Simulation summary

According to r²SCAN+U, Ca₈La₈Mn₇Fe₈RhO₄₈ [P1, no. 1] has a maximum local moment m_max of 3.92 Bohr magnetons, a magnetisation μ0M of 0.79 T and a FM stabilisation energy against the most favourable competing order of 2 meV per magnetic atom. At the r2SCAN meta-GGA level, Pt₃Ru(SO₄)₄ [P-1, no. 2] (remark: the magnetic order is undecided) shows a maximum local moment m_max of 1.28 Bohr magnetons and a magnetisation μ0M of 0.07 T.